DFT results

* non-crystalline In–Ga–Zn oxide with [In]:[Ga]:[Zn] = 1:3:2, O atom (neighbours Ga at 1.84 Å (which has 4 O), Ga at 1.88 Å (5 O), In at 2.17 Å (5 O)), defect-free, quenched sample 7, 1 eV broadening, energy scale calibrated to ZnO's measured peak: LAK with a full core hole on r²SCAN geometries (remark: not checked against measurements; a learned potential made the glass) peak cross-section of the O K-edge absorption (1st of 3 peaks) 1.01 Mb, peak cross-section of the O K-edge absorption (2nd of 3 peaks) 1.02 Mb, peak cross-section of the O K-edge absorption (3rd of 3 peaks) 0.59 Mb
* non-crystalline In–Ga–Zn oxide with [In]:[Ga]:[Zn] = 3:2:1, O atom (neighbours Ga at 1.93 Å (which has 4 O), Zn at 1.97 Å (4 O), Ga at 2.00 Å (4 O), In at 2.21 Å (5 O); 2.47 Å from the defect) at an O vacancy (charge +2; the missing O was bonded to 2 In, 1 Ga and 1 Zn; nearest metals Ga at 2.0 Å, In at 2.1 Å, Zn at 2.2 Å, In at 2.2 Å and In at 3.4 Å), 1 eV broadening, energy scale calibrated to ZnO's measured peak: r²SCAN with half a core hole (remark: not checked against measurements; a learned potential made the glass) peak cross-section of the O K-edge absorption (the only peak) 1.53 Mb
* non-crystalline In–Ga–Zn oxide with [In]:[Ga]:[Zn] = 1:2:1, O atom (neighbours Ga at 1.91 Å (which has 3 O), In at 2.09 Å (6 O), In at 2.10 Å (6 O); 3.18 Å from the defect) at an O vacancy (charge 0; the missing O was bonded to 1 In and 2 Ga; nearest metals Ga at 1.5 Å, Ga at 1.8 Å, In at 2.9 Å, In at 2.9 Å and Zn at 3.2 Å), 1 eV broadening, energy scale calibrated to ZnO's measured peak: r²SCAN with a full core hole (remark: not checked against measurements; a learned potential made the glass) peak cross-section of the O K-edge absorption (1st of 2 peaks) 0.87 Mb, peak cross-section of the O K-edge absorption (2nd of 2 peaks) 0.79 Mb
* amorphous InGaO_x (In/Ga = 1/2), O atom (neighbours Ga at 1.84 Å (which has 5 O), Ga at 1.88 Å (5 O), In at 2.04 Å (5 O)), defect-free, quenched sample 1, 1 eV broadening, energy scale calibrated to ZnO's measured peak: LAK with a full core hole on r²SCAN geometries (remark: not checked against measurements; a learned potential made the glass) peak cross-section of the O K-edge absorption (1st of 3 peaks) 0.59 Mb, peak cross-section of the O K-edge absorption (2nd of 3 peaks) 1.13 Mb, peak cross-section of the O K-edge absorption (3rd of 3 peaks) 0.33 Mb